When Gd2MgO4 (Pnma) is calculated with HSE06, the calculated energy gap is 4.59 eV. We ran r2SCAN on LaPd2P2 (I4/mmm) and found that its G is 57 GPa and its modulus of elasticity in tension is 151 GPa. When Ac4Ir6O19 (I23) is calculated with r2SCAN (remark: without spin-orbit coupling), the calculated energy gap is 0.16 eV. We ran HSE06 on tristrontium aluminate (P2_1/c) and found that its calculated smallest direct band-gap energy Eg,dir is 4.65 eV. As measured, Sr3Al2O6 (Pa-3) has a band gap of 6.3 eV. When Ca6Si2O (P2_1/c) is calculated with r2SCAN+rVV10, the calculated density is 2.35 g/cm³, the energy above the lowest-energy combination of other phases is 68 meV per atom and the cohesive energy Ec is 3.91 eV per atom. We ran r2SCAN on La2InTe (Cmcm) and found that its G is 28 GPa and its modulus of elasticity in tension is 71 GPa. We ran r2SCAN+rVV10 on BiZrO3F (P-1) and found that its bulk modulus is 71 GPa. We ran HSE06 on LiCaN (Pnma) and found that its atomic volume is 14.1 Å^3/atom.